We ran DFT-r2SCAN on monoclinic Pt2SrAs2 (P2_1/c) (temperature: 300) and found that its lattice thermal conductivity along c at 300 K by the Boltzmann equation in r2SCAN is 7.12 W/(m K).
We ran r2SCAN+rVV10 on the (10-2) surface of Ge3P7Se3 (P21) (remark: perhaps lowered by a distortion) and found that its surface energy is 0.4 J/m2.
We ran Boltzmann equation in r2SCAN+rVV10 on trigonal Mg3As2 (temperature: 300) and found that its mean lattice thermal conductivity at 300 K by the Boltzmann equation in r2SCAN is 2.26 W/(m K), its lattice thermal conductivity in its worst direction at 300 K by the Boltzmann equation in r2SCAN is 2.15 W/(m K), its ratio of the best direction's lattice thermal conductivity to the worst's at 300 K by the Boltzmann equation in r2SCAN is 1.16, its mean width of the phonons, as a share of their frequency, at 300 K by the Boltzmann equation in r2SCAN is 4.03 % and its share of the lattice thermal conductivity that is tunnelling between modes at 300 K by the Boltzmann equation in r2SCAN is 8.61 %.
We ran DFT-PBEsol on Li2Rh3As (P-3m1) and found that its resistivity at 300 K is 8 μΩ cm.